Within vdW-DF2, RuO$_4$ on Ru(0001) with one hcp-hollow O per four surface Ru atoms in a (2×2) arrangement (coverage 0.99 per nm², intact) (remark: partly dissociated, with a bond stretched by over 18%; at best metastable, as a reacted form is lower in r2SCAN+rVV10) is found to have a shortest adsorbate–surface O–Ru distance of 2.15 Å.